Calculated properties

At the PBEsol on HSE06 geometries level, the fluorine-fluorine pair (F_O–F_i) in monoclinic ZrO2 (P21/c) (charge -1, spin 1/2, on the O site with 3 Zr at a mean 2.09 Å, about C1 symmetry, nucleus: F with 3 Zr at 2.19 to 2.34 Å, 1 F at 2.27 Å and 1 O at 2.39 Å, part of the defect, 2.31 Å from the atom with the most spin) shows a net unpaired spin inside the atomic Voronoi polyhedron of 0.013 electrons. At the DFT-HSE06 level, Ga on In's site next to Mo on In's site in bixbyite In2O3 (Ia-3) (charge +2, spin 1/2, on the In site with 6 O at a mean 2.19 Å and the In site with 6 O at a mean 2.19 Å, about C1 symmetry, nucleus: In with 6 O at 2.12 to 2.29 Å, 3.38 Å from the atom with the most spin) (remark: the isotropic part lacks core polarization) shows a Fermi contact hyperfine parameter a of ¹¹⁵In of 186 MHz and a ¹¹⁵In dipolar hyperfine coupling T (A∥ = A_iso + 2T) of 4.68 MHz. According to HSE06 ΔSCF on r²SCAN+rVV10 geometries, a surface Ga atom (bonded to 3 N, and to N of the adsorbate; level with the adsorbate-free surface's top heavy atom; Ga-N 1.91 to 1.96 Å, Ga-adsorbate N 2.03 Å) beside the adsorbed product of the step NH3 → NH2* + H* (NH3 dissociates at a bond to H) on pristine GaN (10-10) facet (1.01 nm⁻² coverage) (remark: its lab check passed, but had no case like this; its calibration, in a metal, may not carry over; the product may have lower forms) has a Ga 2p3/2 BE (vs. E_vac of the adsorbate-free surface, one-point calibration to experiment) of 1122.38 eV. According to ωB97M-V/C-PCM//B3LYP-D4, the aqueous cleavage of the Si-O bond of SiF3-OSi(OH)3 (a cluster model of SiO2) by HF2⁻ (4 further explicit waters, etchant at 1 mol/L, associative path) (remark: this method missed its lab check; in ωB97M-V/SMD it lies below a neighboring minimum, so is no barrier from that side) has a Gibbs energy of activation for TS1 measured from the separated reactants (Si-F formation and H transfer, 25 °C) of 6.5 kJ mol⁻¹ and a free energy of the H-transfer transition state TS3 relative to the isolated reactants at 25 °C of -38.6 kJ mol⁻¹. According to optB88-vdW//rev-vdW-DF2, an adlayer of CoCp on Co/Si-terminated CoSi2(110) (1.62 nm² cell) (remark: not checked against measurements) has an adlayer formation energy per adsorbate at 0.6/nm², with bulk Co, gaseous CH4 and gaseous H2 as reference states of 4.24 eV, an adlayer formation energy per adsorbate at 1.2/nm², with bulk Co, gaseous CH4 and gaseous H2 as reference states of 4.22 eV, an adlayer formation energy per adsorbate at 1.9/nm², with bulk Co, gaseous CH4 and gaseous H2 as reference states of 4.23 eV, an adlayer formation energy per adsorbate at 2.5/nm², with bulk Co, gaseous CH4 and gaseous H2 as reference states of 4.21 eV, an adlayer formation energy per adsorbate at 3.1/nm², with bulk Co, gaseous CH4 and gaseous H2 as reference states of 4.64 eV and an adlayer formation energy per adsorbate at 3.7/nm², with bulk Co, gaseous CH4 and gaseous H2 as reference states of 4.88 eV. According to DFT-HSE06, the aluminum-oxygen pair (AlC–OC) in diamond (C) (charge -2, spin 1/2, about C1 symmetry, nucleus: C with 4 C at 1.53 to 1.55 Å, 2.31 Å from the atom with the most spin) has an isotropic HFCC for ¹³C of 58.3 MHz, an anisotropic ¹³C HFC A_aniso (A∥ = A_iso + 2A_aniso) of 4.84 MHz, a net unpaired spin inside the atomic Voronoi polyhedron of 0.046 electrons, a net s-electron spin within the atom's projector augmented-wave sphere of 0.008 electrons and a p-orbital spin population in the atom's PAW sphere of 0.023 electrons. At the LC-ωPBE-D3(BJ)/SMD//B3LYP-D4 level, the Si-Si bond-breaking attack of HF2⁻(aq) on the Si(SiH3)(OH)2-SiH3 cluster model of silicon (1 additional explicit water molecule(s), etchant 1 mol/L, associative pathway) (remark: this method missed its lab check; the vibrations don't confirm a saddle; with so few waters the separated reactants lie too high, so the etchant seems too reactive) shows a free energy of the Si–F bond-forming transition state TS1 relative to the isolated reactants at 25 °C of 48.2 kJ mol⁻¹. At the DFT-HSE06 level, a cadmium-on-germanium substitution (CdGe) in rutile GeO2 (charge -1, spin 1/2, about D2h symmetry, nucleus: O with 2 Ge at 1.79 Å and 1 Cd at 2.11 Å, 2.11 Å from the atom with the most spin, mean of 2 alike) shows an a_iso(¹⁷O) of 8.39 MHz, a ¹⁷O anisotropic HFCC A_aniso (A∥ = A_iso + 2A_aniso) of -0.08 MHz, a net unpaired spin inside the atomic Voronoi polyhedron of -0.005 electrons, a net s-electron spin within the atom's projector augmented-wave sphere of -0.001 electrons and a p-orbital spin population in the atom's PAW sphere of -0.002 electrons. At the HISS level, a silicon dangling bond back-bonded to three oxygen atoms near the interface of SiO2 with Si(110) (4.3 Å into the amorphous SiO2 from interface 2, total charge 0, reaction: Si-H + H′2 → Si-H′ + HH′) (remark: one path at one site in one model; the same calculation in HSE06 missed its lab check) shows an energy of the initial state with respect to a lone neutral passivated site and a free H2 molecule of 0.23 eV and a FS energy vs. lone neutral passivated center and H2(g) of 0.13 eV. At the rev-vdW-DF2 level, the reaction Ru(CH2CHCH2)2(cod)* → Ru(CH2CHCH2)(cod)* + CH2CHCH2* on Ru(0001) precovered with 7.5 O per nm² (1.59 nm² cell, cod: 1,5-cyclooctadiene) (remark: this method missed its lab check on clean surfaces' barriers; the saddle is mainly another motion than the bond's breaking) shows a forward activation barrier from the adsorbed reactant of 1.29 eV. According to DFT-r2SCAN, P on Si's site with added H near the interface of Si4O5N2 on Si(001) (7.7 Å into the Si from interface 1) (remark: one site in one model; not checked against measurements) has a binding energy relative to interstitial H at a depth of 5.5 Å in the Si (positive if bound) with the Fermi level at Si midgap of 0.27 eV and a H binding energy referenced to an interstitial site 5.5 Å inside the Si (Fermi energy at the CBM of Si, positive if favorable) of 0.72 eV. At the harmonic transition-state theory on rev-vdW-DF2 level, the reaction Mo(N(CH3)2)4* → Mo(N(CH3)2)3* + N(CH3)2* on Mo(321) precovered with 3.0 N(CH3)2 per nm² (1.67 nm² cell) (remark: this method missed its lab check on clean surfaces' barriers; may be too fast, as any rise to the separated fragments isn't counted) shows a log10 of the forward rate constant in s⁻¹ at 200 °C of 9.9, a log10 of the forward rate constant in s⁻¹ at 300 °C of 10.5, a log10 of the forward rate constant in s⁻¹ at 400 °C of 10.9 and a log10 of the unblocked reaction probability per gas-surface encounter at 300 °C (no blocking by the layer) of 0.0. At the RPBE//rev-vdW-DF2 level, the reaction Rh(hfac)(CO)2* → Rh(CO)2* + hfac* on Rh(111) precovered with 5.7 NH per nm² (1.57 nm² cell, hfac: hexafluoroacetylacetonate) (remark: the barrier may be too high, as the path starts above the reactants' lowest state) shows a forward activation barrier from the adsorbed reactant of 3.01 eV, a transition-state energy referenced to the vapour-phase reactant of 2.56 eV and a transition-state energy relative to that on the clean surface, both referenced to the gas phase of 2.08 eV. At the r²SCAN+rVV10 level, the reaction O-SnMe3* + H2O → O-SnMe2(OH)* + CH4 (co-reactant's ligand exchange; following O-H* + SnMe4 → O-SnMe3* + CH4; the grafted Sn is bonded to one O of the surface) on hydroxylated rutile SnO2(110), with 4.7 terminal OH and 4.7 bridging OH per nm² (1.29 nm² cell) (remark: not checked against measurements; sensitive to the slab's thickness) shows an adsorption energy of the reactant before it reacts (negative values mean binding) of -0.74 eV. According to ωB97M-V/SMD//B3LYP-D4 with no outer waters, aqueous [Mo(H3SiO4)(OH)3(H2O)] (trigonal bipyramidal, triplet, ligand bound by 1 O, protonated at O ×3; ligand, in any protonation state: silicate) has a WBI(Mo–O_ligand) of 0.58, a smallest Mo–O(hydroxide) Wiberg bond index (WBI) of 0.82, a largest Mo–O(hydroxo) Wiberg bond index of 0.86 and a Wiberg bond index between molybdenum and the aqua ligand of 0.28. According to DFT-r2SCAN, a near-interface V_Si in the pseudomorphic Si/Si0.75Ge0.25(001) heterostructure (2.1 Å into the Si0.75Ge0.25 from interface 1, site bonded to 4 Si) (remark: one site in one model; a nearby site is lower; a lower state of another sort isn't counted; the same calculation in HSE06 missed its lab check) has an effective electron correlation energy, U_eff, of the defect in charge state +1 of 0.15 eV, an effective electron correlation energy, U_eff, of the defect in charge state 0 of 0.37 eV and an effective electron correlation energy, U_eff, of the defect in charge state -1 of 0.10 eV.